Simulation summary

Formula & System & Method & Remark & Transition level above valence band of amorphous Al2O3 (0/-2) [eV] \\
\hline
extra O atom at an interstitial site near the amorphous Al2O3/amorphous SiO2 interface & 2.7 Å deep in the a-Al2O3 layer measured from interface 1, with bonds to 1 Al and 1 Si when charged 0, and to 3 Al when charged -2 & r²SCAN & one site in one model; includes a wider rearrangement of the stack; the defect moves or rebonds away from this site; not converged with the cell's size; the same calculation in HSE06 missed its lab check & 0.32 \\